PNO (space group No. 9), As dopant on a N site, x_As = 25% by HSE06 → unit-cell parameter a 6.832 Å, unit cell dimension b 7.072 Å, unit cell dimension c 4.634 Å, avg. dopant–NN distance (2 neighbors) 2.182 Å, relative change in volume per atom 11.66 %
(110)-oriented ordered In<sub>0.5</sub>Al<sub>0.5</sub>S surface (space group No. 12), 5.1 Å thick film by LDA → electron affinity 3.07 eV
γ-Y2Si2O7 (space group P21/c), Ti substituting for Y, 1 in 8 by DD-r2SCANH → calculated E<sub>gap</sub> (HOMO-LUMO) 5.652 eV, net magnetic moment of the simulation cell (spin only) 1 μB, largest local spin magnetic moment μ<sub>spin</sub> 0.813 μB
Au<sub>3</sub>NiAs<sub>8</sub> (space group No. 148) by BEEF-vdW (remark: doubtful: it includes the strain energy of another functional's geometry) → enthalpy of formation 0.03 eV/atom
AgCu2 (space group I4/mmm) by WC → near-Fermi-level density of states (DOS, window half-width ≈ 0.4 eV) 0.300 states/eV per atom
Cs2BaCd2Se4 (space group C2/m) by HSE06 → unit-cell parameter a 17.50 Å, unit cell dimension b 4.543 Å, unit cell dimension c 8.736 Å, mass density 4.820 g/cm^3, mean nearest-neighbour distance 2.947 Å, conventional unit cell angle β 110.6 deg
In<sub>4</sub>AgMg<sub>5</sub> (space group No. 123), neutral In vacancy (site 2 of 2), vs. pure elements, 40 atoms/cell by PBEsol (remark: doubtful) → E<sub>form</sub> 0.85 eV
ordered ScTe<sub>0.5</sub>Se<sub>0.5</sub> (space group No. 123) by r2SCAN → calculated band gap 0.00 eV
Heusler HfNi2Al (space group Fm-3m), (110) surface, 10.6 Å film by TM (remark: doubtful: it includes the strain energy of another functional's geometry) → surface formation energy 2.22 J m⁻²
Tl<sub>2</sub>Se<sub>3</sub> (space group No. 15) by r2SCAN → enthalpy of formation -0.26 eV/atom
RuCr<sub>3</sub>V<sub>3</sub>Mn (space group No. 47) by OFR2 → cell volume per atom 12.0 A^3/atom
Cu<sub>3</sub>Pt<sub>2</sub>Co<sub>3</sub> (space group No. 47), Li dopant on a Cu site (next to 6 Co, 2 Cu and 4 Pt), on 1 of 12 sublattice sites by r2SCAN → near-Fermi-level density of states (DOS, window half-width ≈ 0.4 eV) 0.497 states/eV per atom, spin polarization near E<sub>F</sub> -52.84 %, net magnetic moment of the simulation cell (spin only) 26.87 μB, largest local spin magnetic moment μ<sub>spin</sub> 2.134 μB
RbLiZnO2 (space group C2/m), Au substituting for Zn, 1 in 6 by r2SCAN → energy of substitution 4.00 eV
CaPb2Br6, S substituting for Br (next to 3 Pb) in a sheet, 1 in 18 by HISS → calculated largest eigenvalue gap in the neighborhood of the Fermi level 2.534 eV, calculated E<sub>gap</sub> (HOMO-LUMO) 1.570 eV, net magnetic moment of the simulation cell (spin only) 1 μB, largest local spin magnetic moment μ<sub>spin</sub> 0.534 μB
(100)-oriented Cu<sub>5</sub>Rh<sub>2</sub> surface (space group No. 15), 11.4 Å thick film by HSEsol (remark: doubtful: it includes the strain energy of another functional's geometry) → surface formation energy 1.82 J m⁻²
SnZrS<sub>2</sub>Se<sub>2</sub> (space group No. 8) by MACE-MPA-0 (machine-learned potential) (remark: doubtful: it includes the strain energy of another functional's geometry) → enthalpy of formation -0.85 eV/atom
(11-20)-oriented ordered Rb<sub>0.5</sub>K<sub>0.5</sub>ZnP surface (space group No. 164), 6.1 Å thick film by r2SCAN+rVV10 → electron affinity 2.58 eV
B20 AlPd, Sn dopant on a Pd site, on 1 of 32 sublattice sites by TM → near-Fermi-level density of states (DOS, window half-width ≈ 0.4 eV) 0.173 states/eV per atom
Nb4Rh (space group R-3m), (10-11) surface, 11.4 Å film by LDA (remark: doubtful: it includes the strain energy of another functional's geometry) → surface formation energy 2.93 J m⁻²
ordered In<sub>0.8</sub>Al<sub>0.2</sub>P<sub>0.4</sub>Sb<sub>0.6</sub> (space group No. 5) by HSE12s+SOC → calculated min. direct gap 0.833 eV
(001)-oriented CrHf<sub>2</sub>N<sub>3</sub> surface (space group No. 71), 4.6 Å thick film by HSE06 (remark: doubtful: it includes the strain energy of another functional's geometry) → surface formation energy 3.15 J m⁻²
Mg2SeI2 (space group R-3m), sheet, 3 layers by rev-vdW-DF2 → E<sub>vac</sub> − E<sub>VBM</sub> 6.28 eV
(11-20)-oriented Ga<sub>2</sub>TaTi<sub>3</sub>C<sub>2</sub> surface (space group No. 156), 4.6 Å thick film by HSE06 → calculated band gap 0.00 eV
(110)-oriented AlTi<sub>2</sub>HfN surface (space group No. 63), 11.9 Å thick film by HSE06 → E<sub>vac</sub> − E<sub>F</sub> 3.38 eV